Calculated properties

1. AsBrHgZn (space group P3m1, No. 156): SevenNet-l3i5 (machine-learned potential) (remark: without LO-TO splitting) highest optical phonon frequency at Γ 217 cm⁻¹
2. Re3W (space group Pmma, No. 51): PBEsol formation energy from the elements 0.2 eV per atom
3. BaSrNb2O6 (space group Fm-3m): SevenNet-0 (machine-learned potential) K0 169 GPa
4. Hf2MgO5 (space group Cmcm, No. 63), under uniaxial strain of -0.8% in the [010] direction: r2SCAN distance from Hf to its farthest first-shell neighbor 2.227 Å, mean transverse strain ε_trans 0.241 %